Simulation summary

hybrid DFT (HSE06) gives V_O–S complex near the a-Al2O3/a-InGaZnO4 interface (5.1 Å from interface 1 on the amorphous Al2O3 side) (remark: one site in one model; not checked against measurements) a binding energy of S relative to a free S atom (positive if bound), charge state +1 before and after binding of 3.00 eV and a binding energy of S relative to a free S atom (positive if bound), charge state 0 before and after binding of 5.04 eV.